{"formula": "silver", "sg": "Fm-3m, No. 225", "case": "Ni_Ag, 1 in 27", "xc": "DFT-PBE", "remark": "doubtful", "DOS near EF (about ±0.4 eV) [states/eV per atom]": 0.316}
{"formula": "ScHfN2", "sg": "P4/mmm, No. 123", "xc": "WC", "DOS near EF (about ±0.4 eV) [states/eV per atom]": 0.210}
{"formula": "vanadium monoselenide", "sg": "P63/mmc, No. 194", "xc": "DFT-PBEsol", "remark": "not the ground state", "DOS near EF (about ±0.4 eV) [states/eV per atom]": 0.997, "DOS spin polarization near EF [%]": 44.61, "largest local spin magnetic moment μ_spin [Bohr magnetons]": 1.761}
{"formula": "CoPdFeNi", "sg": "P31m, No. 157", "xc": "DFT-r2SCAN", "DOS near EF (about ±0.4 eV) [states/eV per atom]": 0.841, "DOS spin polarization near EF [%]": -68.21, "largest local spin magnetic moment μ_spin [Bohr magnetons]": 3.218}